First-principles data

Formula, System, Functional, Remark, Result
Ti_3/ML-WS₂ (ML = monolayer), most stable three-dimensional or standing geometry, r2SCAN+rVV10, -, "smallest Ti-Ti separation within the cluster 2.41 angstrom; nearest-neighbor distance to a surface S atom 2.28 angstrom; cluster net charge from Bader analysis 1.60 e; sum of the Hirshfeld spin moments of the cluster atoms 3.8 μ_B; metal–support adhesion energy of the whole cluster, with the free cluster held in its adsorbed shape (positive if bound) 3.12 eV"
Ga₂O₃ in the amorphous state, "Ga atom (neighbours O at 1.84, 1.89, 1.91 and 1.94 Å; nearest metal Ga at 2.72 Å; 1.71 Å from the defect) at an O vacancy (charge +1; the missing O was bonded to 3 Ga; nearest metals Ga at 1.7 Å, Ga at 1.7 Å, Ga at 2.5 Å, Ga at 3.1 Å and Ga at 3.1 Å)", LAK on r2SCAN geometries, not checked against measurements; a learned potential made the glass; the isotropic part lacks core polarization; this form is never the stable one in HSE06, isotropic component of the ⁶⁹Ga hyperfine coupling tensor 800 MHz; gallium-69 principal hyperfine value of least magnitude 757 MHz; ⁶⁹Ga hyperfine coupling Ayy (intermediate-magnitude principal value) 762 MHz; principal ⁶⁹Ga HFCC (largest in magnitude) 882 MHz